DFT results

Task: estimate the DFT (r2SCAN) result for monoclinic HfTa8Nb2 [C2/m, No. 12].
Answer: states at the Fermi level per eV per atom of its element (Hf 5d) 1.23, states at the Fermi level per eV per atom of its element (Ta 5d) 1.12 and states at the Fermi level per eV per atom of its element (Nb 4d) 1.12

Task: estimate the DFT (r2SCAN) result for orthorhombic Ce(AsO4)F [Pnma, No. 62].
Answer: hydrostatic bulk modulus 98.2 GPa